ScPd4Cu (space group Cmmm) by r2SCAN meta-GGA -> formation energy -0.56 eV/atom
Ba4FeTa10O30 (space group Imm2) by r2SCAN+U -> other spins edge below the valence band top 0.78 eV, other spins edge above the conduction band bottom 0.00 eV
Sr2FeO4 (space group P21/c) by r2SCAN+U -> mean electron effective mass 23.00 m_e
monoclinic Ag₂RbCs₃P₂ (space group Pm) by r2SCAN+SOC -> valence spin splitting 0.00 meV, conduction spin splitting 0.00 meV
tetragonal Al₅CoY (space group P4/mmm) by r2SCAN meta-GGA -> interband ε2 (3 eV) 17, interband ε2 (5 eV) 10
rhombohedral Tl₃KRb₄Br₈ (space group R3̄m) by r2SCAN+rVV10 -> hole mass (in the ab plane) 3.9 m_e, hole mass (along c) 5.0 m_e
Tm2O2Se (space group P-3m1) by r2SCAN meta-GGA (remark: 4f levels left out) -> energy above hull 0.0 meV/atom, density 9.12 g/cm³
rhombohedral Cr₈MnZn₃Te₁₆ (space group R3m) by r2SCAN+rVV10 -> site moments (Mn) 4.23 μB